First-principles data

| Crystal | Space group | Case | Functional | Result | observed |
|---|---|---|---|---|---|
| Zr2CN | No. 166 | +2% biaxial strain in the (0001) plane | DFT-PBEsol | N(E) within ~0.2 eV of E_F 0.255 states/eV per atom; mean Fermi velocity ⟨v_F⟩ 8.032 10⁵ m/s; ΔE vs. the undeformed cell 15.26 meV atom⁻¹; mean in-plane stress σ_∥ (positive = tensile) 9.807 GPa | - |
| cubic CsCdCl3 | Pm-3m | - | RPBE | bulk modulus B_0 24 GPa | - |
| HfZrO4 | Cmmm | - | DFT (r2SCAN) | hole effective mass (harmonic mean over directions) 1.936 m_e | - |
| ZnSe | - | on the lattice of ZnS | HSE06@PBE | theoretical minimum direct energy gap 3.138 eV | unstrained ZnSe (wurtzite, P63mc): band gap 2.8 eV |
| Al2PAs | P-4m2 | - | PBE+D4 | heat of formation -0.51 eV/atom | - |
| TaNbO4 | No. 14 | - | DFT-PBEsol | N(E) within ~0.4 eV of E_F 0.438 states/eV per atom | - |
| Mg3Mn4Al2 | No. 2 | - | DFT-PBE | theoretical E_CBM − E_VBM over the mesh k-points only (may exceed the true E_g, taken as 0 if below 0.1 eV) 0.00 eV | - |
| In5P4As | No. 160 | - | GFN1-xTB (tight binding) | shear modulus (VRH average) 22.18 GPa; E_VRH 59.69 GPa; elastic stiffness coefficient c11 98.90 GPa; elastic stiffness coefficient c12 50.28 GPa; elastic stiffness coefficient c13 44.28 GPa; elastic stiffness coefficient c33 105.0 GPa | - |